formula & symmetry & method & B0 [GPa] \\
\hline
C23H32N4 & P1 & r2SCAN+rVV10 & 11 \\
Na2ZnO2 & P21/c & r2SCAN & 68 \\
HfNi5Sb & P4/mmm & r2SCAN & 162 \\
Cs2Li3GaO4 & Ibam & r2SCAN & 52 \\